Formula  Space group  System  Method  Work function [eV]
OsRuTi2(110) surface  Fm-3m, no. 225  -  r2SCAN meta-GGA  4.60
Bi3Sr6O(110) surface  Cmc2_1, no. 36  -  r2SCAN+rVV10  2.74
Sc6Ta3C6S2Br  P63/mmc  (0001) surface  r2SCAN meta-GGA  3.75
antiperovskite La3AlN  Pm-3m  (110) surface  r2SCAN meta-GGA  2.14
AlNi2Li(210) surface  Fm-3m, no. 225  -  r2SCAN meta-GGA  3.86
Mo2ReAl  Fm-3m  (331) surface  r2SCAN meta-GGA  4.54
OsSeS(201) surface  P2_13, no. 198  -  r2SCAN meta-GGA  5.04
CoLaGe2(110) surface  Cmcm, no. 63  -  r2SCAN meta-GGA  3.03
Hg4Zr2Hf3C4(0001) surface  R-3m, no. 166  -  r2SCAN meta-GGA  4.36
Al4Cu9Sr(102) surface  I4/mcm, no. 140  -  r2SCAN meta-GGA  4.07
A15 Zr3Sn  Pm-3n  (111) surface  r2SCAN meta-GGA  3.57
CoNi4Te8(0001) surface  P-3m1, no. 164  spin polarization neglected  r2SCAN meta-GGA  4.56